First-principles data

formula; space group; system; theory; remark; result; experiment
orthorhombic GeHf2O6; C222, No. 21; ε_biax = -2% in the (100) plane; PW91; doubtful; hole effective mass m_h* harmonically averaged over directions 2.774 m_e; -
WMo2CrN4; P-3m1; -; DFT (PBE); -; density of electronic states g(E) within roughly 0.2 eV on either side of the Fermi level 0.490 states/eV per atom; -
SrZrO3; Amm2; -; MS2; doubtful: it includes the strain energy of another functional's geometry; enthalpy of formation -3.45 eV atom⁻¹; SrZrO3 (Pnma): formation enthalpy = -1767.3 kJ/mol (298 K)
VSnSe4; -; sheet; DFT (PBEsol); doubtful; net spin moment 0.13 Bohr magnetons per atom; -
cubic cadmium aluminum selenide (CdAl2Se4); Fd-3m, No. 227; -; DFT (PBEsol); -; enthalpy of formation -0.77 eV atom⁻¹; -
monoclinic ScCu3Ga2O6; C2/m, No. 12; -; DFT (PBEsol); -; m_e* 0.58 m_e; -
monoclinic Li2Zr2MnF14; C2/m, No. 12; -; DFT (r2SCAN); -; net spin moment 0.16 Bohr magnetons per atom; -
monoclinic ordered Sn0.5Si0.5O2; P2, No. 3; -; hybrid DFT (HSE06); -; theoretical E_g^dir 3.998 eV; -